Computed values

| Compound | System | Theory | Shortest distance from the molecule's Hf to the surface's Ru [Å] | Shortest distance from the molecule's N to the surface's Ru [Å] | Shortest distance from the molecule's Hf to an inhibitor's N [Å] | Height of the precursor's Hf above the undisturbed layer's top heavy atom [Å] | Net Bader charge of the adsorbed molecule [e] |
|---|---|---|---|---|---|---|---|
| clean ruthenium (0001) surface | tetrakis(dimethylamido)hafnium adsorbed on a full inhibitor layer of pentanenitrile (bound by BuCN → C5H8N* + ½ H2; 2.5 per nm²), less one molecule per cell,, 1.57 nm² of surface per supercell | r2SCAN+rVV10 | 3.44 | 2.23 | 2.29 | 0.3 | 0.20 |